Computed values

Ba2HfO4 (I4/mmm) was studied in SevenNet-l3i5+D3(BJ) (machine-learned potential), where its formation energy from the elements equals -3.26 eV atom⁻¹. A two-dimensional (2D) nanosheet of silver tetrachloroaluminate (C2/m) (layer count 1) was studied in LDA (remark: doubtful: it includes the strain energy of another functional's geometry), where its formation energy from the elements equals -1.26 eV atom⁻¹. Within MACE-MPA-0 (machine-learned potential), ordered In0.5Ga1.5BP3 (C2) is found to have a formation energy from the elements of -0.19 eV atom⁻¹. Within GGA-PBE, Co2CSe (Pmn21) is found to have a formation energy from the elements of 0.18 eV atom⁻¹. Within GGA-PBE, MgZnSnO4 (Pmc21) is found to have a formation energy from the elements of -1.83 eV atom⁻¹. Within LDA, CaZn2Sb2 (P-3m1) is found to have a formation energy from the elements of -0.38 eV atom⁻¹. ordered Sc0.75Ga0.5Al0.75BN3 (P3) was studied in r²SCAN, where its formation energy from the elements equals -1.01 eV atom⁻¹. NaLiMgC2O6 (R3) was studied in SevenNet-0 (machine-learned potential), where its formation energy from the elements equals -1.96 eV atom⁻¹. Within RPBE+D3, a two-dimensional (2D) nanosheet of arsenic telluride (remark: doubtful: it includes the strain energy of another functional's geometry) is found to have a formation energy from the elements of 0.16 eV atom⁻¹. Within PW91, Li2SnN2 (P-3m1) is found to have a formation energy from the elements of -0.40 eV atom⁻¹. VSnS4 (P2/m) was studied in LDA, where its formation energy from the elements equals -0.70 eV atom⁻¹. TiPdSi2 (Pmn21) was studied in WC (remark: doubtful: it includes the strain energy of another functional's geometry), where its formation energy from the elements equals -0.58 eV atom⁻¹. Ti3W (Fm-3m) was studied in vdW-DF-cx (remark: doubtful: it includes the strain energy of another functional's geometry), where its formation energy from the elements equals 0.04 eV atom⁻¹. PdPt3Ge4 (Pm) was studied in SevenNet-0 (machine-learned potential), where its formation energy from the elements equals -0.49 eV atom⁻¹. La8O4Se7S (P1) was studied in GGA-PBEsol, where its formation energy from the elements equals -2.62 eV atom⁻¹. Within PBEsol+D3(BJ), SnPb3I8 (P-3m1) (remark: doubtful: it includes the strain energy of another functional's geometry) is found to have a formation energy from the elements of -0.95 eV atom⁻¹. Within r²SCAN, ordered Sn0.2Si0.3Ge0.5 (Imm2) is found to have a formation energy from the elements of 0.06 eV atom⁻¹. Within LDA, Co2CuAuIn3Al3 (Pm) (remark: doubtful: it includes the strain energy of another functional's geometry) is found to have a formation energy from the elements of -0.19 eV atom⁻¹. Within MACE-MPA-0 (machine-learned potential), HfZr2N3 (P21/m) is found to have a formation energy from the elements of -1.78 eV atom⁻¹. Within SevenNet-0 (machine-learned potential), Sn2SSe2Te (Pm) (remark: doubtful: it includes the strain energy of another functional's geometry) is found to have a formation energy from the elements of -0.30 eV atom⁻¹. RuRh (R-3m) was studied in PET-OMat-S (machine-learned potential), where its formation energy from the elements equals 0.06 eV atom⁻¹. CdO (P42/mnm) was studied in SevenNet-l3i5 (machine-learned potential), where its formation energy from the elements equals -0.99 eV atom⁻¹. In experiments on CdO (Fm-3m), the formation enthalpy is -261.1 kJ/mol, or -1.353 eV/atom. Within revTPSS, Pb6TeS2Se3 (Cm) is found to have a formation energy from the elements of -0.48 eV atom⁻¹. NbW3S4Te4 (R3m) was studied in r²SCAN+D3(BJ)-ATM (remark: doubtful: it includes the strain energy of another functional's geometry), where its formation energy from the elements equals -0.57 eV atom⁻¹. Within PBE+D3(BJ), Tl6Al2Ga4S3Se9 (Cm) is found to have a formation energy from the elements of -0.34 eV atom⁻¹. ordered Sc0.5In0.5N (Cm) was studied in GGA-PBEsol, where its formation energy from the elements equals -0.93 eV atom⁻¹. ordered Ge0.25Sn0.75O2 (Pmmm) was studied in GGA-PBE, where its formation energy from the elements equals -1.59 eV atom⁻¹. Within PET-OMAD-S (machine-learned potential), TaMoCN (P-6m2) is found to have a formation energy from the elements of -0.47 eV atom⁻¹. Ca2Pb3Sn2Sb (P-4m2) was studied in PET-OMat-S (machine-learned potential), where its formation energy from the elements equals -0.35 eV atom⁻¹. Within GGA-PBE, BaMoP2O8 (C2/m) (remark: doubtful: it includes the strain energy of another functional's geometry) is found to have a formation energy from the elements of -2.36 eV atom⁻¹. ordered W0.75Mo0.25 (Cmmm) was studied in MACE-MPA-0 (machine-learned potential), where its formation energy from the elements equals 0.00 eV atom⁻¹. Within GGA-PBE, RuNi2Si6 (I4/mmm) is found to have a formation energy from the elements of -0.36 eV atom⁻¹.